Calculated properties

When an O atom (bonded to 3 In and 1 Ga; 2.65 Å from the defect) at an O vacancy (charge 0; the missing O was bonded to 2 In and 1 Ga; nearest metals Ga at 1.6 Å, In at 1.7 Å, In at 2.5 Å, In at 3.5 Å and In at 3.5 Å) in amorphous InGaZnO4 (cooled at 270 K/ps) is calculated with HSE06 on r2SCAN geometries (remark: such values missed their lab check; a learned potential made the glass), the ¹⁷O quadrupole coupling C_Q (eQV_zz/h) is 3.21 MHz.